A Ga atom (neighbours O at 1.86, 1.88 and 1.89 Å; H at 1.56 Å; nearest metal Ga at 3.05 Å; 1.56 Å from the defect) at an O vacancy holding two H (charge +1; as one H on metal and a hydroxyl; the missing O was bonded to 1 In and 2 Ga; nearest metals Ga at 2.0 Å, Ga at 2.2 Å, In at 2.3 Å, Zn at 2.9 Å and Zn at 3.0 Å) in amorphous InGaZnO4 was studied in DFT-r2SCAN (remark: a learned potential made the glass; it may ionize in a larger cell; this form is never the stable one in HSE06), where its s-orbital spin population in the atom's PAW sphere equals 0.008 electrons, its on-site p spin magnetisation within the PAW radius equals 0.010 electrons and its spin-up minus spin-down d occupation in the atom's PAW sphere equals 0.001 electrons.